Calculations on the band of the Hf-O stretch of OH bonded to two Hf (one mode per cell) at the reacting site before the step O-H* + O-MoO2Cl* → (O)2MoO2* + HCl (earlier: MoO2Cl2 binds at O-H and loses Cl as HCl) on hydroxyl-terminated monoclinic HfO2(-111) with 2.3 terminal and 2.3 bridged OH per nm² (1.3 nm² supercell) with DFT-PBEsol (remark: other bonds also changed, which the equation doesn't show) yield an average interatomic distance in the bonds that stretch of 2.087 Å.
Calculations on W at the Σ11 (332)[1-10] symmetric tilt grain boundary of fcc Cu (1.20 nm² per solute atom) with DFT-PBEsol (remark: the same calculation in r2SCAN missed its lab check) yield an E_seg,min (from a bulk Cu substitutional site, negative if bound) of -0.24 eV.
With HISS, we obtain for the H_i–Ga_As center in zinc-blende gallium monoarsenide (F-43m, No. 216) (M_tot = 1 μ_B at q = 0, M_tot = 0 μ_B at q = -1) (remark: such values missed their lab check) a reorganization energy in charge state 0, from the optimized geometry of charge state -1 of 0.24 eV, a mean number of phonons emitted (Huang–Rhys factor) on relaxing in charge state 0 from the charge -1 geometry of 13, an effective phonon energy ħΩ in charge state 0, along the 0/-1 configuration coordinate of 18 meV, a reorganization energy in charge state -1, from the optimized geometry of charge state 0 of 0.32 eV, a mean number of phonons emitted (Huang–Rhys factor) on relaxing in charge state -1 from the charge 0 geometry of 14 and an effective phonon energy ħΩ in charge state -1, along the 0/-1 configuration coordinate of 23 meV.
Calculations on the SeWS/SWSe bilayer of Janus WSSe in the AbA BcB configuration (vertical pressure P_z = 8 GPa, site labels in bottom-up order, uppercase anions) with rev-vdW-DF2 (remark: not checked against measurements; sensitive to the choice of valence shells) yield a van der Waals gap (distance between facing atomic planes) of 2.526 Å.
Calculations on an In atom (bonded to 5 O; 3.77 Å from the defect) at an O vacancy with one H 2.1 Å away (charge -1; as H on metal; the missing O was bonded to 1 In and 3 Zn; the metals nearest to the vacant site are Zn at 1.6 Å, Zn at 1.9 Å, In at 2.0 Å, Zn at 2.7 Å and Zn at 3.3 Å) in amorphous mixed oxide of indium, gallium and zinc in the atomic proportions 3:1:1 with DFT-r2SCAN (remark: such values missed their lab check, which had only other elements; a learned potential made the glass; it may ionize in a larger cell; metals trap two of the electrons, and in HSE06 such forms are almost never as stable as charge +1) yield a ¹¹⁵In nuclear quadrupole coupling constant (C_Q) of 218 MHz and an electric field gradient asymmetry parameter of 0.41.
With r²SCAN + transition-state theory, we obtain for hydrogen interstitial defect in a-Sn-Zn-O, Sn/Zn = 1/2 (mean value over samples) (remark: a learned potential made the glass; the activation energy is too high, to judge by measurements on In-Ga-Zn oxides) an activation energy E_a for diffusion of the defect with charge +1 between 100 and 400 °C of 1.04 eV.
With LAK on r²SCAN geometries, we obtain for the nearest metal to an H on metal at an O vacancy holding one H (charge +1) in amorphous mixed oxide of indium, gallium and zinc in the atomic proportions 2:1:3 (remark: such values missed their lab check; a learned potential made the glass; some sites include a lasting rearrangement of the glass) a mean absolute ⁶⁷Zn quadrupolar coupling constant C_Q over 10 sites where that atom is Zn of 19.7 MHz, a smallest absolute ⁶⁷Zn NQCC (C_Q) of 10 sites with Zn in that position of 9.3 MHz, a ⁶⁷Zn C_Q magnitude (max of 10 Zn sites) of 29.4 MHz and a 1σ width of the distribution of zinc-67 quadrupolar coupling (C_Q) magnitudes over 10 Zn sites of 6.9 MHz.
Calculations on a lone In ad-atom on Rh(110) with RPBE (remark: the same calculation in r2SCAN+rVV10 missed its lab check on metal adatoms) yield a ΔE_ads from the free atom (negative = exothermic) of -3.370 eV.
Calculations on the reaction Ru(PhEt)* → Ru(cyclo[C(CHCH3)CHCHCHCHCH])* + H* on Ru(0001) (PhEt: ethylbenzene) with harmonic transition-state theory on r²SCAN+rVV10//rev-vdW-DF2 (remark: the same calculation in rev-vdW-DF2 missed its lab check on barriers; an adsorbate's ring lies on the surface, and has nearly left its metal) yield a log10 of the reverse reaction rate per site in s⁻¹ at unit coverages and 300 °C of 0.1.
With optB88-vdW//rev-vdW-DF2, we obtain for the reaction SiH2I2* → SiHI2* + H* on Si-terminated tetragonal MoSi2(112) precovered with 6.5 Br per nm² (1.24 nm² cell) (remark: the same calculation in rev-vdW-DF2 missed its lab check on clean surfaces' barriers; the layer has a lower arrangement that the search missed; the surface itself rearranges; the layer rearranges into a higher form than its reference, and a lower one may exist; it binds differently on the clean surface) a change in apparent activation energy relative to the clean surface, both measured from the gas phase of 1.45 eV.
With dielectric-dependent range-separated hybrid r²SCAN, we obtain for substitutional OH on the Te site in a freestanding 2H-WTe2 monolayer a maximum stable charge state of 1 e and a smallest stable q (signed) of -1 e.
With r²SCAN molecular dynamics, we obtain for one impact of a neutral 5 eV O atom on clean β-Si3N4 (0001) surface after reconstruction (along the surface normal, targeted 0.1 Å off the highest Si atom, path 0.10 Å from Si (0.6 Å below the top) and 1.66 Å from N (at the top), 0 K slab) (remark: the total energy wasn't well conserved; one trajectory, not a mean) a maximum Si recoil energy in the slab of 3.38 eV and a maximum N recoil energy in the slab of 1.13 eV.
Calculations on an O atom (bonded to 1 In, 2 Ga and 1 Zn; to 1 In and 2 Ga without the defect; 2.90 Å from the defect) at interstitial H (charge -1; as a hydroxyl; nearest metals Zn at 2.3 Å, Zn at 2.4 Å, Zn at 2.6 Å, Ga at 2.8 Å and Ga at 3.5 Å) in amorphous mixed oxide of indium, gallium and zinc in the atomic proportions 1:2:1 with HSE06 on r²SCAN geometries (remark: such values missed their lab check; a learned potential made the glass; metals trap two of the electrons, and in HSE06 such forms are almost never as stable as charge +1; includes a lasting rearrangement of the glass) yield an oxygen-17 quadrupolar coupling C_Q of -3.07 MHz.
Calculations on the band of the antisymmetric Mo-F stretch of F bonded to Mo (mixed with the bend of OH bonded to two Al; the higher in wavenumber of 2 such; 2 modes per cell) at the reacting site after the step O-H* + MoF6 → O-MoF5* + HF on hydroxylated α-Al2O3(0001), with 15.3 bridging OH per nm² (1.4 nm² cell) with r²SCAN+rVV10 (remark: such values missed their lab check in r2SCAN+rVV10; the product may have lower forms; less sure, as it couples to atoms that were held) yield a lowest harmonic frequency in the band of 610 cm-1 and a harmonic vibrational frequency of the band's highest mode of 619 cm-1.
With ωB97X-D3(BJ), we obtain for the reactant complex of the gas-phase protolysis Hf(N(CH3)2)4 + (CH3)3CNH2 → Hf((CH3)3CNH)(N(CH3)2)3 + HN(CH3)2 (singlet state) a distance between the Hf and N atoms whose bond is broken in the reaction of 2.07 Å, a Hf-N MBO (bond broken on reaction) of 1.00, a distance between the H and N atoms whose bond is broken in the reaction of 1.02 Å, a H-N MBO (bond broken on reaction) of 0.94, a Hf–N separation for the bond created by the reaction of 2.52 Å and a Mayer bond index of the Hf-N bond that the reaction creates of 0.26.
With LC-ωPBE-D3(BJ)/SMD//B3LYP-D4, we obtain for the rupture of the Hf–N bond of Hf(OH)3-NHHf(OH)3 (a molecular model of the oxidised surface of hafnium nitride) by the HF2⁻ anion in water (with 3 extra explicit water molecules and 1 M etchant, route where the new group first attaches to the metal) (remark: this method missed its lab check; the change with temperature is unreliable; rough, as its top isn't a saddle; the metal has fewer neighbors than in many solids, so may react far more easily than its film; the metal may hold too few waters; ωB97M-V's barriers on metals are below measured ones; forms with a further bridge, which can be much lower, were left out) a log10 of the Eyring rate constant per bond (s⁻¹) at 80 °C and 1 M etchant of 2.5.